Calculated properties

Within DFT-r2SCAN, Nd2GdAuO6 (P-1) is found to have an effective electron mass along a direction 4° from [010] of 1.0 m₀, an effective mass m<sub>n</sub>* for electrons 5° away from the a axis of 2.2 m₀ and a conduction-band effective mass at 6° from the normal to the (001) plane of 9.7 m₀.
Within r2SCAN+rVV10, Ba<sub>4</sub>Cd<sub>3</sub>Li<sub>2</sub>P<sub>6</sub> (No. 63) is found to have a conduction-band effective mass along a of 0.35 m₀, an electron effective mass along the c axis of 0.39 m₀ and an electron m* (∥ b) of 7.0 m₀.
Within DFT-r2SCAN, N<sub>2</sub>OZr<sub>2</sub> (No. 1) is found to have an electron mass 7° off the [110] direction of 0.63 m₀, an electron mass 10° off the [101] direction of 0.72 m₀ and an electron mass 11° off the [011] direction of 0.84 m₀.
C<sub>12</sub>H<sub>12</sub>IN<sub>3</sub>O (No. 2) was studied in r2SCAN+rVV10, where its effective mass m<sub>n</sub>* for electrons 26° away from the a axis equals 2.2 m₀, its electron mass 15° off the [1−10] direction equals 4.7 m₀ and its conduction-band effective mass at 3° from the normal to the (001) plane equals 35 m₀.
Within r2SCAN+rVV10, C9H6F3NOS (P21) is found to have an electron m* (∥ b) of 1.9 m₀, an electron effective mass at 4° from the normal to the bc plane of 14 m₀ and a m<sub>e</sub>* at 4° from c of 37 m₀.
Cd<sub>2</sub>F<sub>6</sub>Hg (No. 136) was studied in DFT-r2SCAN, where its effective mass of conduction electrons within the a–b plane equals 0.46 m₀ and its electron effective mass along the c axis equals 0.42 m₀.
Within DFT-r2SCAN, Na4AgTeO6 (C2/c) is found to have a conduction-band effective mass at 11° from the normal to the (001) plane of 3.4 m₀, an effective mass m<sub>n</sub>* for electrons 11° away from the a axis of 11 m₀ and an electron m* (∥ b) of 43 m₀.
Within DFT-r2SCAN, In2Mo2O7(SeO3)2·H2O (C2/c) is found to have an electron effective mass at 9° from the normal to the bc plane of 3.4 m₀, an electron m* (∥ b) of 4.5 m₀ and a m<sub>e</sub>* at 9° from c of 6.5 m₀.
Within DFT-r2SCAN, AgK<sub>3</sub>O<sub>2</sub> (No. 58) is found to have an electron m* (∥ b) of 0.81 m₀, a conduction-band effective mass along a of 1.1 m₀ and an electron effective mass along the c axis of 1.1 m₀.
Within r2SCAN+rVV10, Bi<sub>6</sub>PbTe<sub>10</sub> (No. 166) is found to have an effective mass of conduction electrons within the a–b plane of 0.16 m₀ and an electron effective mass along the c axis of 6.9 m₀.
Within r2SCAN+rVV10, CrCsP<sub>2</sub>S<sub>5</sub>Se<sub>2</sub> (No. 5) is found to have an electron m* (∥ b) of 1.8 m₀ and an electron mass 5° off the [101] direction of 20 m₀.
La<sub>2</sub>S<sub>6</sub>TiV (No. 14) was studied in DFT-r2SCAN, where its electron m* (∥ b) equals 0.97 m₀, its effective mass m<sub>n</sub>* for electrons 17° away from the a axis equals 2.8 m₀ and its conduction-band effective mass at 17° from the normal to the (001) plane equals 6.2 m₀.
Pb<sub>2</sub>Rb<sub>2</sub>SSe<sub>2</sub> (No. 12) was studied in r2SCAN+rVV10, where its electron effective mass along the c axis equals 0.24 m₀, its effective mass of electrons normal to the (100) plane equals 1.1 m₀ and its electron m* (∥ b) equals 1.3 m₀.
Within r2SCAN+rVV10, Br<sub>7</sub>InMg<sub>2</sub>Rb<sub>2</sub> (No. 139) is found to have an effective mass of conduction electrons within the a–b plane of 0.37 m₀ and an electron effective mass along the c axis of 1.6 m₀.
Ca2FeIrO6 (P21/c) was studied in r2SCAN+U, where its effective mass m<sub>n</sub>* for electrons 8° away from the a axis equals 3.4 m₀, its conduction-band effective mass at 8° from the normal to the (001) plane equals 9.7 m₀ and its electron m* (∥ b) equals 17 m₀.
SrHfN2 (P4/nmm) was studied in DFT-r2SCAN, where its effective mass of conduction electrons within the a–b plane equals 0.24 m₀.